Computed values

According to r²SCAN + T-matrix and Boltzmann transport, a substitutional Zr impurity at the C site (ZrC) in 3C-SiC (neutral, off-site Zr, vacancy–interstitial-like, defect concentration 1×10²⁰ cm⁻³) (remark: this method missed its lab check) has a mean phonon-defect scattering rate at 2 THz (force-constant perturbation only) of 1.1 ns⁻¹, a mean phonon-defect scattering rate at 3 THz (force-constant perturbation only) of 24 ns⁻¹, a mean phonon-defect scattering rate at 4 THz (force-constant perturbation only) of 350 ns⁻¹, a mean phonon-defect scattering rate at 6 THz (force-constant perturbation only) of 77 ns⁻¹, a mean phonon-defect scattering rate at 8 THz (force-constant perturbation only) of 200 ns⁻¹ and a mean phonon-defect scattering rate at 12 THz (force-constant perturbation only) of 150 ns⁻¹.
According to r²SCAN + T-matrix and Boltzmann transport, a substitutional K impurity at the Ga site (KGa) in GaAs (defect charge -2, K in a relaxed off-site position, scattering by free carriers excluded, 1e20 defects per cm³) (remark: this method missed its lab check on dopants that give free carriers; the defect's scattering is probably a little low; rough, as an atom is too loosely held to be harmonic) has a mean phonon-defect scattering rate at 0.5 THz (force-constant perturbation only) of 0.33 ns⁻¹, a mean phonon-defect scattering rate at 1 THz (force-constant perturbation only) of 250 ns⁻¹, a mean phonon-defect scattering rate at 1.5 THz (force-constant perturbation only) of 54 ns⁻¹, a mean phonon-defect scattering rate at 2 THz (force-constant perturbation only) of 100 ns⁻¹, a mean phonon-defect scattering rate at 3 THz (force-constant perturbation only) of 77 ns⁻¹ and a mean phonon-defect scattering rate at 4 THz (force-constant perturbation only) of 36 ns⁻¹.
At the PBEsol (partly with r²SCAN force constants) + T-matrix and Boltzmann transport level, a substitutional Gd impurity at the Ga site (GdGa) in GaN (neutral defects at 1e20 cm⁻³) (remark: the same calculation in r2SCAN missed its lab check; from a small supercell, whose images affect the defect strongly) shows a mean phonon-defect scattering rate at 1 THz (force-constant perturbation only) of 0.21 ns⁻¹, a mean phonon-defect scattering rate at 1.5 THz (force-constant perturbation only) of 1.2 ns⁻¹, a mean phonon-defect scattering rate at 2 THz (force-constant perturbation only) of 4.7 ns⁻¹, a mean phonon-defect scattering rate at 3 THz (force-constant perturbation only) of 65 ns⁻¹, a mean phonon-defect scattering rate at 4 THz (force-constant perturbation only) of 75 ns⁻¹ and a mean phonon-defect scattering rate at 6 THz (force-constant perturbation only) of 20 ns⁻¹.
According to HSE06 (partly with r²SCAN force constants) + T-matrix and Boltzmann transport, a substitutional Hf impurity at the Sn site (HfSn) in tetragonal rutile SnO2 (neutral defects at 1e20 cm⁻³) (remark: the same calculation in r2SCAN missed its lab check) has a mean phonon-defect scattering rate at 1.5 THz (force-constant perturbation only) of 0.10 ns⁻¹, a mean phonon-defect scattering rate at 2 THz (force-constant perturbation only) of 0.45 ns⁻¹, a mean phonon-defect scattering rate at 3 THz (force-constant perturbation only) of 28 ns⁻¹, a mean phonon-defect scattering rate at 4 THz (force-constant perturbation only) of 19 ns⁻¹, a mean phonon-defect scattering rate at 6 THz (force-constant perturbation only) of 6.9 ns⁻¹ and a mean phonon-defect scattering rate at 8 THz (force-constant perturbation only) of 17 ns⁻¹.
At the PBEsol (partly with r²SCAN force constants) + T-matrix and Boltzmann transport level, B on Zn's site in wurtzite ZnO [P63mc] (charge +1, no free-carrier scattering, 1e20 defects/cm³) (remark: the same calculation in r2SCAN missed its lab check on dopants that give free carriers; the defect's scattering is probably a little low; the longest shear waves are probably too slow) shows a mean phonon-defect scattering rate at 0.5 THz (force-constant perturbation only) of 0.054 ns⁻¹ and a mean phonon-defect scattering rate at 1 THz (force-constant perturbation only) of 0.58 ns⁻¹.
According to HSE06 (partly with r²SCAN force constants) + T-matrix and Boltzmann transport, a substitutional Cr impurity at the Si site (CrSi) in beta-Si3N4 [P6_3/m, No. 176] (charge state 0, 2 unpaired spins, defect concentration 1e20 cm⁻³) (remark: the same calculation in r2SCAN missed its lab check; leaves out scattering by the defect's spin or reorientation; this method makes the pure crystal's conductivity far too high) has a mean phonon-defect scattering rate at 2 THz (force-constant perturbation only) of 0.31 ns⁻¹, a mean phonon-defect scattering rate at 3 THz (force-constant perturbation only) of 3.7 ns⁻¹, a mean phonon-defect scattering rate at 4 THz (force-constant perturbation only) of 6.3 ns⁻¹, a mean phonon-defect scattering rate at 6 THz (force-constant perturbation only) of 47 ns⁻¹, a mean phonon-defect scattering rate at 8 THz (force-constant perturbation only) of 89 ns⁻¹ and a mean phonon-defect scattering rate at 12 THz (force-constant perturbation only) of 76 ns⁻¹.
According to HSE06 (partly with r²SCAN force constants) + T-matrix and Boltzmann transport, a substitutional Ga impurity at the Ge site (GaGe) in rutile GeO2 (1×10²⁰ cm⁻³ of defects in the -1 charge state, neglecting phonon-carrier scattering) (remark: the same calculation in r2SCAN missed its lab check on dopants that give free carriers; the defect's scattering is probably a little low) has a mean phonon-defect scattering rate at 1.5 THz (force-constant perturbation only) of 0.026 ns⁻¹, a mean phonon-defect scattering rate at 2 THz (force-constant perturbation only) of 0.084 ns⁻¹, a mean phonon-defect scattering rate at 3 THz (force-constant perturbation only) of 0.62 ns⁻¹, a mean phonon-defect scattering rate at 4 THz (force-constant perturbation only) of 5.8 ns⁻¹, a mean phonon-defect scattering rate at 6 THz (force-constant perturbation only) of 21 ns⁻¹ and a mean phonon-defect scattering rate at 8 THz (force-constant perturbation only) of 25 ns⁻¹.
According to PBEsol (partly with r²SCAN force constants) + T-matrix and Boltzmann transport, an interstitial F atom (F_i) in cubic BAs (1×10²⁰ cm⁻³ of defects in the -1 charge state, neglecting phonon-carrier scattering) (remark: the same calculation in r2SCAN missed its lab check on dopants that give free carriers) has a mean phonon-defect scattering rate at 1.5 THz (force-constant perturbation only) of 0.15 ns⁻¹, a mean phonon-defect scattering rate at 2 THz (force-constant perturbation only) of 0.48 ns⁻¹, a mean phonon-defect scattering rate at 3 THz (force-constant perturbation only) of 2.6 ns⁻¹, a mean phonon-defect scattering rate at 4 THz (force-constant perturbation only) of 13 ns⁻¹, a mean phonon-defect scattering rate at 6 THz (force-constant perturbation only) of 16 ns⁻¹ and a mean phonon-defect scattering rate at 8 THz (force-constant perturbation only) of 19 ns⁻¹.
At the r²SCAN + T-matrix and Boltzmann transport level, a substitutional Ta impurity at the B site (TaB) in zinc-blende BP (charge state 0, 2 unpaired spins, defect concentration 1e20 cm⁻³) (remark: this method missed its lab check; leaves out scattering by the defect's spin or reorientation) shows a mean phonon-defect scattering rate at 1.5 THz (force-constant perturbation only) of 0.19 ns⁻¹, a mean phonon-defect scattering rate at 2 THz (force-constant perturbation only) of 0.64 ns⁻¹, a mean phonon-defect scattering rate at 3 THz (force-constant perturbation only) of 3.7 ns⁻¹, a mean phonon-defect scattering rate at 4 THz (force-constant perturbation only) of 15 ns⁻¹, a mean phonon-defect scattering rate at 6 THz (force-constant perturbation only) of 260 ns⁻¹ and a mean phonon-defect scattering rate at 8 THz (force-constant perturbation only) of 190 ns⁻¹.
At the r²SCAN + T-matrix and Boltzmann transport level, Cl on O's site in β-Ga2O3 [C2/m] (threefold (two octahedral Ga neighbors) O site, charge +1, no free-carrier scattering, 1e20 defects/cm³) (remark: this method missed its lab check on dopants that give free carriers; the defect's scattering is probably a little low; the longest shear waves are probably too slow) shows a mean phonon-defect scattering rate at 1 THz (force-constant perturbation only) of 0.14 ns⁻¹.
According to PBEsol (partly with r²SCAN force constants) + T-matrix and Boltzmann transport, a substitutional Ta impurity at the In site (TaIn) in InAs (1×10²⁰ cm⁻³ of defects in the +2 charge state, neglecting phonon-carrier scattering) (remark: the same calculation in r2SCAN missed its lab check on dopants that give free carriers; the defect's scattering is probably a little low; the change in the bonds probably reaches beyond the atoms calculated; from a small supercell, whose images affect the defect strongly; the host's gap nearly or wholly closes in this functional) has a mean phonon-defect scattering rate at 0.5 THz (force-constant perturbation only) of 0.25 ns⁻¹, a mean phonon-defect scattering rate at 1 THz (force-constant perturbation only) of 15 ns⁻¹, a mean phonon-defect scattering rate at 1.5 THz (force-constant perturbation only) of 62 ns⁻¹ and a mean phonon-defect scattering rate at 2 THz (force-constant perturbation only) of 67 ns⁻¹.
According to PBEsol (partly with r²SCAN force constants) + T-matrix and Boltzmann transport, a substitutional F impurity at the P site (FP) in GaP (neutral, off-site F, vacancy–interstitial-like, defect concentration 1×10²⁰ cm⁻³) (remark: the same calculation in r2SCAN missed its lab check; rough, as an atom is too loosely held to be harmonic) has a mean phonon-defect scattering rate at 0.5 THz (force-constant perturbation only) of 0.056 ns⁻¹, a mean phonon-defect scattering rate at 1 THz (force-constant perturbation only) of 1.2 ns⁻¹, a mean phonon-defect scattering rate at 1.5 THz (force-constant perturbation only) of 13 ns⁻¹, a mean phonon-defect scattering rate at 2 THz (force-constant perturbation only) of 110 ns⁻¹ and a mean phonon-defect scattering rate at 3 THz (force-constant perturbation only) of 73 ns⁻¹.
According to r²SCAN + T-matrix and Boltzmann transport, a substitutional C impurity at the B site (CB) in BN [F-43m, No. 216] (1×10²⁰ cm⁻³ of defects in the +1 charge state, neglecting phonon-carrier scattering) (remark: this method missed its lab check on dopants that give free carriers; the defect's scattering is probably a little low) has a mean phonon-defect scattering rate at 3 THz (force-constant perturbation only) of 0.0036 ns⁻¹, a mean phonon-defect scattering rate at 4 THz (force-constant perturbation only) of 0.013 ns⁻¹, a mean phonon-defect scattering rate at 6 THz (force-constant perturbation only) of 0.079 ns⁻¹, a mean phonon-defect scattering rate at 8 THz (force-constant perturbation only) of 0.27 ns⁻¹, a mean phonon-defect scattering rate at 12 THz (force-constant perturbation only) of 1.6 ns⁻¹ and a mean phonon-defect scattering rate at 16 THz (force-constant perturbation only) of 6.5 ns⁻¹.
At the PBEsol (partly with r²SCAN force constants) + T-matrix and Boltzmann transport level, Pb on a lattice site (PbGe) in Ge (neutral defects at 1e20 cm⁻³) (remark: the same calculation in r2SCAN missed its lab check; the host's gap nearly or wholly closes in this functional) shows a mean phonon-defect scattering rate at 0.5 THz (force-constant perturbation only) of 0.0068 ns⁻¹, a mean phonon-defect scattering rate at 1 THz (force-constant perturbation only) of 0.13 ns⁻¹, a mean phonon-defect scattering rate at 1.5 THz (force-constant perturbation only) of 4.2 ns⁻¹, a mean phonon-defect scattering rate at 2 THz (force-constant perturbation only) of 49 ns⁻¹, a mean phonon-defect scattering rate at 3 THz (force-constant perturbation only) of 28 ns⁻¹ and a mean phonon-defect scattering rate at 4 THz (force-constant perturbation only) of 0.57 ns⁻¹.
At the HSE06 (partly with r²SCAN force constants) + T-matrix and Boltzmann transport level, a substitutional Ge impurity at the Mg site (GeMg) in MgO (1×10²⁰ cm⁻³ of defects in the +2 charge state, neglecting phonon-carrier scattering) (remark: the same calculation in r2SCAN missed its lab check on dopants that give free carriers; the defect's scattering is probably a little low) shows a mean phonon-defect scattering rate at 2 THz (force-constant perturbation only) of 0.20 ns⁻¹, a mean phonon-defect scattering rate at 3 THz (force-constant perturbation only) of 0.94 ns⁻¹, a mean phonon-defect scattering rate at 4 THz (force-constant perturbation only) of 2.5 ns⁻¹, a mean phonon-defect scattering rate at 6 THz (force-constant perturbation only) of 35 ns⁻¹, a mean phonon-defect scattering rate at 8 THz (force-constant perturbation only) of 89 ns⁻¹ and a mean phonon-defect scattering rate at 12 THz (force-constant perturbation only) of 140 ns⁻¹.
At the PBEsol (partly with r²SCAN force constants) + T-matrix and Boltzmann transport level, V on Zn's site in ZnInGaO4 [R3m] (ordered model, charge +3, no free-carrier scattering, 1e20 defects/cm³) (remark: the same calculation in r2SCAN missed its lab check on dopants that give free carriers; the defect's scattering is probably a little low; the real, disordered material conducts heat much less well) shows a mean phonon-defect scattering rate at 0.5 THz (force-constant perturbation only) of 0.097 ns⁻¹, a mean phonon-defect scattering rate at 1 THz (force-constant perturbation only) of 1.7 ns⁻¹, a mean phonon-defect scattering rate at 1.5 THz (force-constant perturbation only) of 12 ns⁻¹, a mean phonon-defect scattering rate at 2 THz (force-constant perturbation only) of 140 ns⁻¹, a mean phonon-defect scattering rate at 3 THz (force-constant perturbation only) of 76 ns⁻¹ and a mean phonon-defect scattering rate at 4 THz (force-constant perturbation only) of 110 ns⁻¹.
At the HSE06 (partly with r²SCAN force constants) + T-matrix and Boltzmann transport level, Ni on Al's site in alpha-Al2O3 [R-3c] (charge +1, no free-carrier scattering, 1e20 defects/cm³) (remark: the same calculation in r2SCAN missed its lab check on dopants that give free carriers; the defect's scattering is probably a little low) shows a mean phonon-defect scattering rate at 2 THz (force-constant perturbation only) of 0.10 ns⁻¹, a mean phonon-defect scattering rate at 3 THz (force-constant perturbation only) of 0.57 ns⁻¹, a mean phonon-defect scattering rate at 4 THz (force-constant perturbation only) of 1.9 ns⁻¹, a mean phonon-defect scattering rate at 6 THz (force-constant perturbation only) of 11 ns⁻¹, a mean phonon-defect scattering rate at 8 THz (force-constant perturbation only) of 32 ns⁻¹ and a mean phonon-defect scattering rate at 12 THz (force-constant perturbation only) of 62 ns⁻¹.
At the PBEsol (partly with r²SCAN force constants) + T-matrix and Boltzmann transport level, Be on In's site in zinc-blende InP [F-43m] (charge -1, no free-carrier scattering, 1e20 defects/cm³) (remark: the same calculation in r2SCAN missed its lab check on dopants that give free carriers; the defect's scattering is probably a little low) shows a mean phonon-defect scattering rate at 0.5 THz (force-constant perturbation only) of 0.015 ns⁻¹, a mean phonon-defect scattering rate at 1 THz (force-constant perturbation only) of 0.49 ns⁻¹, a mean phonon-defect scattering rate at 1.5 THz (force-constant perturbation only) of 6.6 ns⁻¹, a mean phonon-defect scattering rate at 2 THz (force-constant perturbation only) of 49 ns⁻¹ and a mean phonon-defect scattering rate at 3 THz (force-constant perturbation only) of 16 ns⁻¹.
According to HSE06 (partly with r²SCAN force constants) + T-matrix and Boltzmann transport, an interstitial Zn atom (Zn_i) in AlAs (1×10²⁰ cm⁻³ of defects in the +2 charge state, neglecting phonon-carrier scattering) (remark: the same calculation in r2SCAN missed its lab check on dopants that give free carriers; the defect's scattering is probably a little low) has a mean phonon-defect scattering rate at 0.5 THz (force-constant perturbation only) of 0.0018 ns⁻¹, a mean phonon-defect scattering rate at 1 THz (force-constant perturbation only) of 0.045 ns⁻¹, a mean phonon-defect scattering rate at 1.5 THz (force-constant perturbation only) of 0.48 ns⁻¹, a mean phonon-defect scattering rate at 2 THz (force-constant perturbation only) of 5.6 ns⁻¹, a mean phonon-defect scattering rate at 3 THz (force-constant perturbation only) of 56 ns⁻¹ and a mean phonon-defect scattering rate at 4 THz (force-constant perturbation only) of 63 ns⁻¹.
At the r²SCAN + T-matrix and Boltzmann transport level, a substitutional O impurity at the Ge site (OGe) in zinc-blende Ge0.5Si0.5 (ordered host, q = 0, O relaxes off-site to an interstitial-like position next to a vacancy, n_def = 1 × 10²⁰ cm⁻³) (remark: this method missed its lab check; the real, disordered material conducts heat much less well) shows a mean phonon-defect scattering rate at 0.5 THz (force-constant perturbation only) of 0.073 ns⁻¹, a mean phonon-defect scattering rate at 1 THz (force-constant perturbation only) of 1.6 ns⁻¹, a mean phonon-defect scattering rate at 1.5 THz (force-constant perturbation only) of 17 ns⁻¹, a mean phonon-defect scattering rate at 2 THz (force-constant perturbation only) of 150 ns⁻¹, a mean phonon-defect scattering rate at 3 THz (force-constant perturbation only) of 89 ns⁻¹ and a mean phonon-defect scattering rate at 4 THz (force-constant perturbation only) of 120 ns⁻¹.
At the PBEsol (partly with r²SCAN force constants) + T-matrix and Boltzmann transport level, a substitutional Sr impurity at the In site (SrIn) in cubic In2O3 (In position of site symmetry S6, defect charge -1, defect density 1E20/cm³, electron-phonon scattering not included) (remark: the same calculation in r2SCAN missed its lab check on dopants that give free carriers; the defect's scattering is probably a little low) shows a mean phonon-defect scattering rate at 0.5 THz (force-constant perturbation only) of 0.013 ns⁻¹, a mean phonon-defect scattering rate at 1 THz (force-constant perturbation only) of 0.23 ns⁻¹, a mean phonon-defect scattering rate at 1.5 THz (force-constant perturbation only) of 16 ns⁻¹, a mean phonon-defect scattering rate at 2 THz (force-constant perturbation only) of 24 ns⁻¹, a mean phonon-defect scattering rate at 3 THz (force-constant perturbation only) of 35 ns⁻¹ and a mean phonon-defect scattering rate at 4 THz (force-constant perturbation only) of 32 ns⁻¹.
At the r²SCAN + T-matrix and Boltzmann transport level, a substitutional Zn impurity at the Cd site (ZnCd) in CdTe (neutral defects at 1e20 cm⁻³) (remark: this method missed its lab check; a lower structure may have been missed; this charge state may not be the stable one) shows a mean phonon-defect scattering rate at 0.5 THz (force-constant perturbation only) of 0.099 ns⁻¹, a mean phonon-defect scattering rate at 1 THz (force-constant perturbation only) of 7.0 ns⁻¹ and a mean phonon-defect scattering rate at 1.5 THz (force-constant perturbation only) of 23 ns⁻¹.
At the PBEsol (partly with r²SCAN force constants) + T-matrix and Boltzmann transport level, a substitutional H impurity at the N site (HN) in AlN (1×10²⁰ cm⁻³ of defects in the +2 charge state, neglecting phonon-carrier scattering) (remark: the same calculation in r2SCAN missed its lab check on dopants that give free carriers; the defect's scattering is probably a little low) shows a mean phonon-defect scattering rate at 2 THz (force-constant perturbation only) of 0.62 ns⁻¹, a mean phonon-defect scattering rate at 3 THz (force-constant perturbation only) of 6.4 ns⁻¹, a mean phonon-defect scattering rate at 4 THz (force-constant perturbation only) of 100 ns⁻¹, a mean phonon-defect scattering rate at 6 THz (force-constant perturbation only) of 140 ns⁻¹, a mean phonon-defect scattering rate at 8 THz (force-constant perturbation only) of 120 ns⁻¹ and a mean phonon-defect scattering rate at 12 THz (force-constant perturbation only) of 100 ns⁻¹.
According to HSE06 (partly with r²SCAN force constants) + T-matrix and Boltzmann transport, a substitutional As impurity at the O site (AsO) in wurtzite BeO (1×10²⁰ cm⁻³ of defects in the -1 charge state, neglecting phonon-carrier scattering) (remark: the same calculation in r2SCAN missed its lab check on dopants that give free carriers; the defect's scattering is probably a little low; the change in the bonds probably reaches beyond the atoms calculated) has a mean phonon-defect scattering rate at 3 THz (force-constant perturbation only) of 0.90 ns⁻¹, a mean phonon-defect scattering rate at 4 THz (force-constant perturbation only) of 3.2 ns⁻¹, a mean phonon-defect scattering rate at 6 THz (force-constant perturbation only) of 23 ns⁻¹, a mean phonon-defect scattering rate at 8 THz (force-constant perturbation only) of 110 ns⁻¹, a mean phonon-defect scattering rate at 12 THz (force-constant perturbation only) of 140 ns⁻¹ and a mean phonon-defect scattering rate at 16 THz (force-constant perturbation only) of 120 ns⁻¹.